Simulation summary

TaI2Br2 (Immm) by r²SCAN with independent particles and optB86b-vdW's gap, where absorption reaches 1 per μm → photon energy at which the absorption coefficient reaches 1 μm⁻¹ 1.51 eV
wurtzite zinc(II) oxide (P63mc, No. 186), gap: G0W0, wavelength: 589, thickness: 500 by r²SCAN with independent particles and G0W0's gap, where absorption reaches 1 per μm → photon energy at which the absorption coefficient reaches 1 μm⁻¹ 2.89 eV
Ca4 N1 O4 Y1 (I4/mmm, No. 139) by r²SCAN+rVV10 with independent particles and HSE06's gap, where absorption reaches 1 per μm → photon energy at which the absorption coefficient reaches 1 μm⁻¹ 2.01 eV
Al3 Ca2 O6 (I-43m, No. 217) by r²SCAN with independent particles and HSE06's gap, where absorption reaches 1 per μm (remark: by direct transitions alone, 0.21 eV above the indirect gap) → photon energy at which the absorption coefficient reaches 1 μm⁻¹ 2.00 eV